Task: estimate the r2SCAN ΔSCF result for a Ti substitutional on Zn in wurtzite zinc monoxide (P63mc, #186) (charge +2, atom: Zn with 4 O at 1.94 to 2.10 Å, 3.3 Å from the defect) (remark: such values missed their lab check, which had only other elements).
Answer: Zn 2p core-level shift relative to the perfect crystal 1.04 eV, initial-state term of ΔE_B(Zn 2p) (defective minus perfect crystal) 1.08 eV and final-state contribution to the Zn 2p core-level shift relative to the perfect crystal -0.04 eV

Q: What does PBEsol on HSE06 geometries give for a F–N defect pair (F_O–N_O) in bixbyite diindium trioxide (Ia-3, #206) (charge +1, spin 1/2, about C1 symmetry, nucleus: F with 4 In at 2.28 to 2.37 Å, part of the defect, 2.72 Å from the atom with the most spin)?
A: The ∫(ρ↑ − ρ↓) dV over the atom's Voronoi cell is 0.015 electrons.

Q: What does hybrid DFT (HSE06) give for V_O + N near the interface of a-Al2O3 on bixbyite In2O3(001) (4.7 Å into the bixbyite In2O3 from interface 1) (remark: one site in one model; a metastable level; this method missed its lab check)?
A: The ε(+2/+1) relative to the valence band maximum of bixbyite In2O3 is 1.72 eV and the ε(+1/0) relative to the valence band maximum of bixbyite In2O3 is 1.48 eV.

Q: What does transition-state theory on optB88-vdW//r2SCAN+rVV10 give for the reaction [C4H9S]* + HfI4 → I* + [C4H9S]HfI3 at a full inhibitor layer of butanethiol (bound by BuSH + OH* → C4H9S* + H2O; 3.3 per nm²) on amorphous HfO2 with 6.7 OH per nm² (1.19 nm² cell, gas at 10 Pa) (remark: not checked against measurements; in the adsorbed product the ligand only bridges to the surface; one patch of a glass that a learned potential made; with estimated vibrations)?
A: The Arrhenius activation energy for desorption of the gaseous product at 250 °C is 1.14 eV and the log10 of the first-order rate constant for desorption of the gaseous product in s⁻¹ at 250 °C is 9.6.

Q: What does DD-PBE0 on HSE06 geometries give for a C substitutional on B in hexagonal boron nitride (at the measured lattice, charge 0, spin 1/2, about C3v symmetry, nucleus: N with 3 B at 1.44 to 1.45 Å, 2.89 Å from the atom with the most spin, mean of 3 alike)?
A: The a_iso(¹⁴N) is 0.08 MHz, the b(¹⁴N) in A∥ = a + 2b is 0.67 MHz, the ¹⁴N quadrupole coupling constant e²qQ/h is -0.19 MHz and the ∫(ρ↑ − ρ↓) dV over the atom's Voronoi cell is 0.012 electrons.

Q: What does RPBE on rescaled r2SCAN geometries give for a free-standing (110) nanofilm (thickness 1.2 nm) of TiN (titanium(III) nitride) (Fm-3m, #225) (8 atomic layers) (remark: this method missed its lab check on elements' work functions)?
A: The work function is 2.98 eV.

Q: What does hybrid DFT (HSE06) give for an N atom (bonded to 2 Si at 1.77 to 1.80 Å and 1 Ga at 1.99 Å; 2.7 Å from the defect's centre; 1.3 Å into the amorphous Si3N4 from the interface at the Ga face (0001) of GaN) at an N vacancy (charge +1; 1.5 Å into the amorphous Si3N4 from the interface at the Ga face (0001) of GaN) in a stack of polar-oriented GaN with Si3N4 overlayers (remark: one small model of the interface; a bond of the stack has broken)?
A: The ground-state intrinsic atomic orbital charge q_IAO of N is -1.03 e.

Task: estimate the optB88-vdW//rev-vdW-DF2 result for the ring-opening step cyclo[CCCH(O)CHCHCH]* -> CCHCHCHCH(C)O* on the Ru(10-11) surface (remark: not checked against measurements).
Answer: reaction energy relative to isolated adsorbed species, without coadsorbate interactions -0.14 eV

Q: What does DFT (r2SCAN) give for Co interstitial in a-Al2O3 (charge -1, Fermi level at mid-gap, mean over cells' lowest sites) (remark: not checked against measurements; a learned potential made the glass; the glass settled further in some cells)?
A: The formation energy with μ_Co = E(bulk Co) is 4.32 eV and the solution energy relative to a free Co atom is -0.31 eV.

Task: estimate the ωB97M-V//ωB97X-D3(BJ) result for the gas-phase dissociation AlMe2Ph⁻ → AlMePh⁻ + CH3 (remark: not checked against measurements).
Answer: dissociation energy at 0 K 2.52 eV

Task: estimate the r2SCAN + Landauer transport result for the Σ5 (110)/(7-10)[001] asymmetric tilt grain boundary in bcc W (remark: this method missed its lab check).
Answer: Sharvin-corrected specific resistance 1.70 fΩ m², average probability that an electron coming from the (110) grain is reflected 56.8 %, average probability that an electron coming from the (7-10) grain is reflected 60.9 % and Landauer conductance per unit cross-sectional area 0.3467 ×10¹⁵ S/m²

Q: What does ωB97M-V/SMD//B3LYP-D4 give for the reaction between CH3COOH and Ge(OH)3(OSiH3) in aqueous solution giving Ge(OH)3(OC(O)(CH3)) and SiH3(OH) (undissociated molecules at 1 mol/L in pure water, no explicit solvent) (remark: checked against only a few measurements)?
A: The reaction free energy at 25 °C is 12.0 kJ mol⁻¹ and the ΔE_elec of reaction is 10.7 kJ mol⁻¹.

Q: What does ωB97M-V//ωB97X-D3(BJ) give for gaseous Sn(OH)4 (name: tetrahydroxotin)?
A: The O 2p character of the excess-electron orbital in the relaxed anion is 34 %, the Sn 5s character of the excess-electron orbital in the relaxed anion is 30 %, the Sn 5p character of the excess-electron orbital in the relaxed anion is 24 %, the fraction of the relaxed anion's excess-electron orbital outside the occupied free-atom shells is 6 % and the RMS orbital radius of the additional electron in the relaxed negative ion is 2.0 angstrom.

Q: What does r2SCAN+rVV10 give for Ga-substituted polar orthorhombic HfO2 with Ga on 18.8% of cation sites and 4.69% of the O sites vacant to compensate it (stress-free, one quasi-random Hf26Ga6O61 cell, uniform polarization reversal with oxygen crossing the cation planes, through Pbcm) (remark: this method missed its lab check; real films switch at far lower fields)?
A: The intrinsic E_c from the steepest slope of the path (forward) is 15.9 MV/cm and the intrinsic coercive field from the maximum slope of the switching path, backward is 19.8 MV/cm.

Task: estimate the ωB97M(2)//PBE0-D3(BJ) result for the gas-phase reaction IrI3 + NH3 → IrI2(NH2) + HI (remark: not checked against measurements; a ground state's spin is unsure; the products need a change of spin; the barrier from the reactants' complex may be much higher).
Answer: Δ‡H (one step, 298 K, from separated reactants) 51.2 kJ mol⁻¹

Q: What does r2SCAN with semicore states give for an In atom (bonded to 5 O at 2.06 to 2.16 Å) in a-In-Zn-O (cation ratio In:Zn = 1:1) (defect-free, quenched sample 2) (remark: such values missed their lab check, which had only other elements; a learned potential made the glass)?
A: The ¹¹⁵In NQCC (C_Q) is 86 MHz.

Q: What does HSE06 at r2SCAN's lattice give for a Sn–N defect pair (Sn_Si–N_i) in diamond cubic elemental silicon (Fd-3m, #227) (charge +1, Cs symmetry) (remark: the structure may be metastable in r2SCAN)?
A: The N–Si separation averaged over 3 neighbours of the defect's nitrogen atom (64-site supercell, single-k-point sampling) is 1.735 angstrom.

Task: estimate the optB88-vdW//rev-vdW-DF2 result for Mo(C2H4)Cl4* → MoCl4* + C2H4* on Mo(110) (remark: this method puts whole depositions too far uphill).
Answer: reaction energy relative to isolated adsorbed species, without coadsorbate interactions -0.95 eV

Q: What does DD-PBE0 give for an O vacancy holding two H in amorphous In-Ga-Zn oxide (In:Ga:Zn = 5:1:3) (mean over sites) (remark: a learned potential made the glass; not checked against measurements; a larger cell would probably lower r2SCAN's barrier at most sites)?
A: The lowest one-step barrier height ΔE‡ from a pair of M–H species to M–H plus hydroxyl (q = 0) is 1.38 eV and the H2 formation barrier from two metal-bound H (lowest single hop, charge state 0) is 1.17 eV.

Q: What does LC-ωPBE-D3(BJ)/SMD//B3LYP-D4 give for the cleavage of the Si–N bond of the silicon nitride cluster model Si(NH2)2F-NHSiH3 by H2SO4 in aqueous solution (3 further explicit waters, etchant at 1 mol/L, its parts already together, associative path) (remark: this method missed its lab check)?
A: The reactant-complex free energy at 25 °C, referenced to the free reactants is -16.1 kJ mol⁻¹, the ΔG of TS1 for Si-O bond formation at 25 °C with respect to the separate reactants is -2.4 kJ mol⁻¹, the relative Gibbs energy of intermediate 1 (adduct, 25 °C, separated reactants = 0) is -31.8 kJ mol⁻¹, the Gibbs free energy change from the separated reactants to the second intermediate, an adduct, at 25 °C is -49.1 kJ mol⁻¹, the G_rel of the 3rd intermediate (adduct, T = 25 °C, zero at isolated reactants) is -88.8 kJ mol⁻¹ and the ΔG (separated reactants → TS4, Si–O bond forms, T = 25 °C) is -59.7 kJ mol⁻¹.

Q: What does PBE0-D3(BJ) on r2SCAN+rVV10 geometries give for one NO molecule in H-free amorphous silicon oxycarbide with 9 at.% C (Si42C10O64 model) (at one cell's lowest site, centred 3.12 Å from the nearest atom of the undisturbed glass, closest contact N to O 2.96 Å) (remark: not checked against measurements; the glass is a bond-switching model; the search can miss sites where the gas takes an electron or reacts)?
A: The insertion energy (from the gas phase, negative when bound) is -0.28 eV.

Task: estimate the r2SCAN with HSE06 band edges result for interstitial Ta in alpha-gallium mononitride (with the pure elements as reservoirs) (remark: a lower state may be missing; an unsure finite-size correction; the guest may have taken a host atom's site; not checked against measurements).
Answer: defect formation enthalpy with the Fermi energy at midgap 5.99 eV and lowest-formation-energy charge state at midgap 3 e

Q: What does ωB97M-V with measured sublimation enthalpies and rev-vdW-DF2's formation energy of the solid give for the reaction Sc(acac)3(g) + 6 Al(CH3CH(CH2)CH3)3(g) → Al3Sc(s) + 3 Al(CH3CH(CH2)CH3)2(acac)(g) + 6 CH3CH(CH3)CH3(g) + 6 CH3C(CH2)CH3(g) (acac: acetylacetonate) (remark: this method missed its lab check)?
A: The enthalpy of reaction at 298 K is -1.53 eV.

Task: estimate the r2SCAN+rVV10 result for polar orthorhombic Hf0.5Zr0.5O2 (space group Pca2_1) with 12.5% of the cations replaced by Nb and 6.25% of the anions replaced by N (stress-free, one quasi-random Hf14Zr14Nb4O60N4 cell, single domain, axis 1 the long one and 3 along the polarization as counted from fluorite) (remark: not checked against measurements).
Answer: elastic stiffness constant C11 386 GPa, elastic stiffness constant C22 405 GPa, elastic stiffness constant C33 402 GPa, elastic stiffness constant C23 135 GPa, elastic stiffness constant C13 112 GPa and elastic stiffness constant C12 144 GPa

Q: What does HSE06 on r2SCAN geometries give for an O atom (neighbours Ga at 1.83 Å (which has 4 O), Zn at 2.16 Å (5 O), Zn at 2.18 Å (5 O), In at 2.19 Å (5 O); 3.35 Å from the defect) at an O vacancy (charge +2; the missing O was bonded to 2 In and 2 Zn; nearest metals Zn at 1.7 Å, In at 2.6 Å, Ga at 3.0 Å, Zn at 3.1 Å and Zn at 3.2 Å) in amorphous In-Ga-Zn-O (In:Ga:Zn = 1:1:2) (remark: such values missed their lab check; a learned potential made the glass; includes a lasting rearrangement of the glass)?
A: The ¹⁷O quadrupole coupling constant (C_Q) is 3.53 MHz and the quadrupolar asymmetry parameter η_Q is 0.67.

Task: estimate the RPBE//rev-vdW-DF2 result for Al(N(CH3)2)(acac) adsorbed on Al-terminated RuAl(100) (acac: acetylacetonate) (remark: the same calculation in rev-vdW-DF2 missed its lab check).
Answer: formation energy (reference states: Al(s), CH4(g), H2O(g), NH3(g), H2(g)) 5.85 eV

Q: What does r2SCAN ΔSCF give for an In atom (neighbours O at 2.11, 2.14, 2.20 and 2.28 Å; H at 1.80 Å; nearest metal Zn at 3.19 Å; 1.76 Å from the defect) at an O vacancy holding one H (charge +1; as H on metal; the missing O was bonded to 1 In, 1 Ga and 1 Zn; nearest metals In at 1.8 Å, Zn at 2.5 Å, Ga at 2.6 Å, In at 3.2 Å and Zn at 3.4 Å) in amorphous In-Ga-Zn-O (In:Ga:Zn = 1:1:4) (remark: not checked against measurements; a learned potential made the glass; without the cell's charged background, about 0.2 eV higher per unit of positive charge)?
A: The In 3d BE shift vs. mean In BE of the defect-free film is 0.17 eV.

Task: estimate the transition-state theory on ωB97M-V//r2SCAN+rVV10 result for the reaction CHO2* + H* → H2 + CO2* at a full inhibitor layer of HCOOH (bound by HCOOH + OH* → CHO2* + H2O; 4.5 per nm²) on a-Al2O3 slab with 7.2 surface OH per nm² (1.11 nm² cell) (remark: r2SCAN+rVV10 missed its lab check on layers' densities and losses; a product that is written as adsorbed lies loose; one patch of a glass that a learned potential made; other bonds change too; the initial surface has a lower form; the loss may only thin the layer; the slab has a lower form; with estimated vibrations).
Answer: log10 of the site-normalized net reaction rate in s⁻¹ at 150 °C, with competing channels neglected -14.2, log10 of the site-normalized net reaction rate in s⁻¹ at 250 °C, with competing channels neglected -8.9, log10 of the site-normalized net reaction rate in s⁻¹ at 350 °C, with competing channels neglected -5.3 and log10 of the site-normalized net reaction rate in s⁻¹ at 450 °C, with competing channels neglected -2.7

Task: estimate the ωB97X-D3(BJ) result for the gas-phase reaction MoOCl4 + B(OH)(OSiH3)2 → Mo(OB(OSiH3)2)(OH)Cl4 (second reactant: a molecular model of boron's hydroxyl; surface modeled: silica).
Answer: entropy of reaction at 298 K and 1 bar -175.6 J/(mol K) and reaction zero-point energy change ΔE_ZPE 0.8 kJ mol⁻¹

Task: estimate the ωB97M-V//ωB97X-D3(BJ) result for the reaction MgCl(OH)(g) → MgCl(g) + OH(g) (remark: not checked against measurements).
Answer: energy required to break the bond at T = 0 K 4.66 eV

Task: estimate the HSE06-D3(BJ)//r2SCAN+rVV10 with a CCSD(T) cluster correction result for the reaction Si-H* + TiCl4 → Si-TiCl3* + HCl (ligand exchange on a hydrogen-ended surface) on Si0.5Ge0.5(100)-(2×1):H surface (one H per dimer atom) (1.22 nm² cell) (remark: not checked against measurements; one random arrangement of the alloy).
Answer: activation barrier relative to the adsorbed state 1.65 eV, apparent barrier referenced to separated reactants 1.08 eV, E_b,rev referenced to the adsorbed products 0.46 eV and max(E_j − E_i) over all states i and later states j of the reaction path, including the desorbed state 1.65 eV

Task: estimate the HSE06 on r2SCAN geometries result for an O atom (neighbours Ga at 1.85 Å (which has 3 O), Ga at 1.91 Å (4 O), In at 2.40 Å (5 O); 2.74 Å from the defect) at an O vacancy holding one H (charge 0; as H on metal; the missing O was bonded to 2 Ga and 1 Zn; nearest metals Ga at 1.7 Å, Ga at 1.8 Å, Zn at 3.1 Å, Zn at 3.4 Å and In at 3.8 Å) in amorphous InGaZnO4 of low density (5.24 g/cm³) (remark: not checked against measurements; a learned potential made the glass; this form is never the stable one in HSE06).
Answer: oxygen-17 isotropic hyperfine coupling (HFC) -47.6 MHz, smallest-magnitude ¹⁷O A-tensor principal component -34.1 MHz, principal ¹⁷O HFCC (middle in magnitude) -34.4 MHz and principal ¹⁷O hyperfine coupling constant of largest magnitude -74.4 MHz